DFT results

niobium carbide NbC [Fm-3m], vacancy-mediated migration of Bi, Nb sublattice, paired with V_Nb, rich limits at the elemental references or the onset of spontaneous vacancy formation, other compounds not considered | r2SCAN (remark: this method missed its lab check; an upper bound; diffusion in real samples may be far faster) | Q with thermal equilibrium vacancies (Nb-rich limit): 6.59 eV | Q with thermal equilibrium vacancies (C-rich limit): 6.53 eV
Nb2N [P-31m], Pt migration by the vacancy mechanism, on Nb's site, paired with a vacancy of Nb, rich limits set by the pure elements or spontaneous vacancies, ignoring other compounds | PBEsol on r2SCAN geometries (remark: the same calculation in r2SCAN missed its lab check; diffusion in real samples may be far faster) | Q with thermal equilibrium vacancies (Nb-rich limit): 5.98 eV | Q with thermal equilibrium vacancies (N-rich limit): 4.37 eV
iridium silicide IrSi [Pnma], vacancy-mediated migration of La, substitutional on the Si site, paired with a Si vacancy, b < a < c setting, chemical potentials limited by the elemental phases or spontaneous vacancy formation, competing compounds neglected | PBEsol on r2SCAN geometries (remark: the same calculation in r2SCAN missed its lab check; may not be converged with the cell's size; an upper bound; diffusion in real samples may be far faster) | Q with thermal equilibrium vacancies (Ir-rich limit): 1.88 eV | Q with thermal equilibrium vacancies (Si-rich limit): 3.33 eV
intermetallic TiAl₃ [I4/mmm], vacancy-mediated migration of Cr, starting pair Cr_Al–V_Al, lowest pair with Cr at Ti's site, elemental or spontaneous-vacancy rich limits, no competing compounds | r2SCAN (remark: this method missed its lab check; an upper bound; diffusion in real samples may be far faster) | Q with thermal equilibrium vacancies (Ti-rich limit): 2.80 eV | Q with thermal equilibrium vacancies (Al-rich limit): 3.39 eV